First-principles data

We ran HSE06 hybrid DFT on oxygen vacancy with incorporated sulfur near the interface between amorphous HfO2 and the amorphous SiO2 beneath it (1.2 Å into the amorphous HfO2 from interface 1) (remark: one site in one model; the defect moves or rebonds away from this site; includes a wider rearrangement of the stack; this method missed its lab check) and found that its thermodynamic transition level ε(+4/0) relative to the valence band maximum of amorphous HfO2 is 2.10 eV.
When aluminum on the hafnium site near the interface of a-HfO2 on a-Al2O3 (5.5 Å into the amorphous HfO2 from interface 2, at a site bonded to 6 O) is calculated with TASK (remark: one site in one model; the glass itself may hold the carrier; involves a charge at which the stack's own anions bond to each other; the same calculation in HSE06 missed its lab check), the thermodynamic transition level ε(+1/-1) relative to the valence band maximum of amorphous HfO2 is 0.19 eV.